Simulation summary

## tetragonal CrPt6Sb (P4/mmm)
r2SCAN meta-GGA results
elastic constant C11: 286 GPa
elastic constant C12: 201 GPa
elastic constant C13: 186 GPa
elastic constant C33: 263 GPa
elastic constant C44: 52.1 GPa
elastic constant C66: 84.0 GPa

## triclinic C15H13Br2MnN3 (P-1)
r²SCAN+rVV10 results
elastic constant C24: 2.5 GPa
elastic constant C25: 0.3 GPa
elastic constant C26: -0.7 GPa
elastic constant C34: -0.9 GPa
elastic constant C35: 2.9 GPa
elastic constant C36: -0.6 GPa